DFT results

[DFT-PBEsol] C6PbSi5 (space group P31m, No. 157): hole mass (harmonic mean over directions) = 0.649 m_e, shear modulus (Hill average) = 154.9 GPa, Young's modulus (Hill average) = 368.8 GPa, elastic constant C11 = 427.2 GPa, elastic constant C12 = 103.2 GPa
[DFT-PBEsol] Cl5FNa2Sn (space group Cm, No. 8) (remark: doubtful): hole mass (harmonic mean over directions) = 3.986 m_e
[r2SCAN+D3(BJ)-ATM] F5NaORb2Zr (space group I4mm, No. 107) (remark: doubtful): hole mass (harmonic mean over directions) = 3.793 m_e
[DFT-PBEsol] C5Si4Sn (space group Imm2, No. 44): hole mass (harmonic mean over directions) = 0.585 m_e, shear modulus (Hill average) = 158.1 GPa, Young's modulus (Hill average) = 375.8 GPa, Poisson's ratio (Hill average) = 0.189, Vickers hardness (empirical estimate) = 23.87 GPa